r2SCAN+U+rVV10 run on Mg5VI12 in C2/m finished: calculated band gap with spin-orbit coupling = 3.12 eV
HSE06 run on Bi2ISe in R-3m, No. 166 finished: calculated band gap with spin-orbit coupling = 0.00 eV
r2SCAN+rVV10 run on CrGeTe4 in Imma, No. 74 finished: calculated band gap with spin-orbit coupling = 0.00 eV
HSE06 run on Ag2AuSb in P4/mmm finished: calculated band gap with spin-orbit coupling = 0.00 eV
r²SCAN run on Zr6NbAu in I4/mmm finished: calculated band gap with spin-orbit coupling = 0.00 eV
r²SCAN run on Sc4GaTeSe2 in P2/m finished: calculated band gap with spin-orbit coupling = 0.00 eV
r²SCAN run on MgPt in P4/mmm, No. 123 finished: calculated band gap with spin-orbit coupling = 0.00 eV
r²SCAN run on CaGe2PdPt in P4/nmm, No. 129 finished: calculated band gap with spin-orbit coupling = 0.00 eV
r²SCAN run on GaHf3 in Pm-3m, No. 221 finished: calculated band gap with spin-orbit coupling = 0.00 eV
HSE06 run on Ba3Bi4O12 in Im-3m, No. 229 finished: calculated band gap with spin-orbit coupling = 0.00 eV
r²SCAN run on TaRhCu2 in I-4m2 finished: calculated band gap with spin-orbit coupling = 0.00 eV
r²SCAN run on Ba2IrPdZn6 in Fm-3m, No. 225 finished: calculated band gap with spin-orbit coupling = 0.00 eV